* NiInSn2 [P-6m2]: MACE-MPA-0 (machine-learned potential) VRH shear modulus G 17.42 GPa, polycrystalline Young's modulus (Hill) 47.35 GPa, stiffness matrix element C11 81.67 GPa, stiffness matrix element C12 50.02 GPa, stiffness matrix element C13 45.17 GPa, stiffness matrix element C33 64.95 GPa
* ZrS3 (zirconium trisulfide) [P21/m]: PET-OMat-S+D3(BJ) (machine-learned potential) VRH shear modulus G 24.80 GPa, polycrystalline Young's modulus (Hill) 62.31 GPa, Voigt-Reuss-Hill Poisson ratio ν_VRH 0.256
* InBNP [P3m1], on the lattice of GaBNP: GGA-PBE VRH shear modulus G 43.80 GPa, polycrystalline Young's modulus (Hill) 123.8 GPa, stiffness matrix element C11 353.9 GPa, stiffness matrix element C12 152.5 GPa, stiffness matrix element C13 149.4 GPa
* magnesium aluminate spinel: GGA-PBEsol VRH shear modulus G 98.42 GPa, polycrystalline Young's modulus (Hill) 252.2 GPa, structural energy difference relative to the Imma form -48.17 meV per atom; vs lab value: shear modulus 108.5 GPa (spinel, 298 K, isotropic average), Young's modulus 237.9 GPa (spinel, ceramic, about 5% porosity)
* wurtzite gallium antimonide [P63mc]: PET-OMat-S (machine-learned potential) VRH shear modulus G 27.36 GPa, polycrystalline Young's modulus (Hill) 67.85 GPa, stiffness matrix element C11 82.72 GPa, stiffness matrix element C12 28.69 GPa, stiffness matrix element C13 18.88 GPa, stiffness matrix element C33 92.87 GPa; vs lab value: GaSb (phase not stated): shear modulus 34.2 GPa (isotropic average); GaSb (zincblende, F-43m): Young's modulus 88 GPa (isotropic polycrystal average)
* CsCl-type cesium bromide [Pm-3m]: GGA-PBEsol VRH shear modulus G 9.48 GPa, polycrystalline Young's modulus (Hill) 23.69 GPa, stiffness matrix element C11 31.13 GPa, stiffness matrix element C12 8.15 GPa, stiffness matrix element C44 8.33 GPa; vs lab value: shear modulus 8.8 GPa, Young's modulus 22 GPa, C11 30.63 GPa (CsCl type, single crystal, 298 K), C12 8.07 GPa (CsCl type, single crystal, 298 K), C44 7.6 GPa (300 K)
* ordered PbGe1.5Si1.5 [Cm]: PET-OMAD-S (machine-learned potential) VRH shear modulus G 27.92 GPa, polycrystalline Young's modulus (Hill) 71.82 GPa, Voigt-Reuss-Hill Poisson ratio ν_VRH 0.286, longitudinal sound speed in the polycrystalline material 3.986 km/s, isotropic aggregate V_S 2.182 km/s, Debye temperature from elastic constants 246.6 K
* NbRuCo3Cu3 [P-4m2]: SevenNet-l3i5 (machine-learned potential) VRH shear modulus G 46.66 GPa, polycrystalline Young's modulus (Hill) 129.8 GPa, stiffness matrix element C11 252.1 GPa, stiffness matrix element C12 186.8 GPa, stiffness matrix element C13 174.7 GPa, stiffness matrix element C33 218.9 GPa